We ran HSE06 hybrid DFT on tetragonal CdZnGe2P4 (I-4, no. 82) and found that its calculated least direct gap is 1.91 eV and its calculated band gap with spin-orbit coupling is 1.84 eV.

We ran r2SCAN+rVV10 on tetragonal Tl2GeBrCl3 (I4mm, no. 107) and found that its mean Bader charge (Tl) is 0.76 e, its mean Bader charge (Ge) is 1.15 e, its mean Bader charge (Br) is -0.66 e and its mean Bader charge (Cl) is -0.67 e.

When rhombohedral SrAgF6 (R-3m, no. 166) is calculated with r2SCAN meta-GGA, the permittivity at 633 nm (ε1) is 4.8 and the permittivity at 633 nm (ε2) is 0.61.

When RuPtAl2 (P4/mmm) is calculated with r2SCAN meta-GGA, the formation energy is -1.0 eV/atom.

When Pd5Cu3 (Cmmm) is calculated with r2SCAN meta-GGA, the mean Bader basin volume (Pd) is 15.3 Å³ and the mean Bader basin volume (Cu) is 11.1 Å³.

When monoclinic Zr2OS3 (C2/m, no. 12) is calculated with r2SCAN meta-GGA, the hole mass (at 9° from the normal to the bc plane) is 0.43 m_e, the hole mass (along b) is 0.58 m_e and the hole mass (at 9° from c) is 3.9 m_e.

When triclinic La4NiCo3O12 (P-1, no. 2) is calculated with HSE06 hybrid DFT, the sizes of the largest moments within atomic spheres (Co) is 3.01 μB, the sizes of the largest moments within atomic spheres (Ni) is 1.62 μB and the sizes of the largest moments within atomic spheres (O) is 0.15 μB.

When tetragonal Sc2AlSi2 (P4/mbm, no. 127) is calculated with r2SCAN meta-GGA, the mean Bader charge (Sc) is 1.46 e, the mean Bader charge (Al) is 1.00 e and the mean Bader charge (Si) is -1.96 e.

When barite-type CaSO4 (Pnma) is calculated with r2SCAN shifted to the HSE06 gap, the refractive index at long wavelengths is 1.67, the electronic permittivity is 2.78, the refractive index at 589 nm is 1.68, the birefringence at long wavelengths is 0.023, the birefringence at 589 nm is 0.024 and the Abbe number is 79. When CaSO4 (anhydrite, Cmcm) is measured, the refractive index is 1.58 (at 589 nm, natural mineral), the electronic permittivity is 2.5 (polycrystal, at optical frequencies) and the size of the birefringence is 0.044 (at 589 nm).

When orthorhombic Sr2NbO3N (Cmcm, no. 63) is calculated with r2SCAN meta-GGA, the electron mass (along c) is 0.16 m_e and the electron mass (along b) is 0.29 m_e.

When monoclinic FeSiB (C2/m, no. 12) is calculated with r2SCAN meta-GGA, the log moment slope with log volume is 2.80 and the hydrostatic bulk modulus is 211 GPa.

When orthorhombic Li7OF5 (Cmcm, no. 63) is calculated with r2SCAN meta-GGA, the nearest neighbours (Li–O) is 1.86 Å and the nearest neighbours (Li–F) is 1.87 Å.